{"formula": "Mn6S4SeTe", "sg": "Cm, #8", "xc": "PET-OMat-S (machine-learned potential)", "remark": "not the ground state", "energy of formation [eV/atom]": -0.41}